When the band of the antisymmetric N-H stretch of weakly hydrogen-bonded NH2 bonded to Si (2 modes per cell) at the reacting site after the step N-H* + Hf(MeCp)2Me(OMe) → N-Hf(MeCp)2(OMe)* + CH4 on β-Si₃N₄(0001) functionalized with NH₂ at 6.0/nm² and NH at 6.0/nm² (computational cell 1.5 nm² in area) is calculated with r2SCAN+rVV10 (remark: such values missed their lab check in r2SCAN+rVV10; the product may have lower forms), the lower end of the band's harmonic frequency range is 3588 1/cm and the highest harmonic frequency in the band is 3599 1/cm. We ran r2SCAN+rVV10 on the band of the antisymmetric C-H stretch of CH3 bonded to N (the higher in wavenumber of 2 such; 2 modes per cell) at the reacting site after the step O-H* + Hf(NEtMe)4 → O-Hf(NEtMe)3* + HNEtMe on Si(100)-2×1 saturated with one OH and one H per dimer (OH groups aligned on one side of the row) (computational cell 1.2 nm² in area) (remark: the product may have lower forms) and found that its lower end of the band's harmonic frequency range is 3040 1/cm, its highest harmonic frequency in the band is 3072 1/cm, its harmonic infrared absorption frequency for surface-normal polarisation is 3066 1/cm and its harmonic wavenumber for an electric field parallel to the surface is 3051 1/cm. We ran r2SCAN+rVV10 on the band of the symmetric Ga-C stretch of CH3 bonded to Ga (mixed with the motion of the slab's own bonds; 2 modes per cell) at the reacting site after the step O-H* + GaMe3 → O-GaMe2* + CH4 on α-cristobalite SiO2(101) with 4.9 single silanols per nm² (1.6 nm² cell) (remark: such values missed their lab check in r2SCAN+rVV10; the product may have lower forms; less sure, as it couples to atoms that were held) and found that its lower end of the band's harmonic frequency range is 539 1/cm, its highest harmonic frequency in the band is 563 1/cm, its harmonic infrared absorption frequency for surface-normal polarisation is 558 1/cm and its harmonic wavenumber for an electric field parallel to the surface is 549 1/cm. When the band of the umbrella of CH3 bonded to O (3 modes per cell) at the reacting site after the step O-H* + Hf(OMe)4 → O-Hf(OMe)3* + MeOH on hydroxylated α-Al2O3(0001), with 15.3 bridging OH per nm² (1.4 nm² cell) is calculated with r2SCAN+rVV10 (remark: such values missed their lab check in r2SCAN+rVV10; the product may have lower forms), the lower end of the band's harmonic frequency range is 1455 1/cm and the highest harmonic frequency in the band is 1463 1/cm. When the band of the bend of OH bonded to two Hf (the lower in wavenumber of 2 such; 2 modes per cell) at the reacting site before the step O-H* + WF6 → O-WF5* + HF on hydroxylated m-HfO₂(-111) with 2.3 terminal and 2.3 bridging OH groups per nm² (computational cell 1.3 nm² in area) is calculated with r2SCAN+rVV10 (remark: such values missed their lab check in r2SCAN+rVV10), the lower end of the band's harmonic frequency range is 923 1/cm and the highest harmonic frequency in the band is 943 1/cm.